Simulation summary

Crystal & Space group & Case & Method & Surface energy γ [J/m2] \\
\hline
beta-RbCuC₂ & - & (110) surface, 9.5 Å thick layer & GGA-PBEsol & 0.15 \\
BaSbAs & P3m1 & (11-20) surface, 7.2 Å film & r2SCAN meta-GGA & 0.33 \\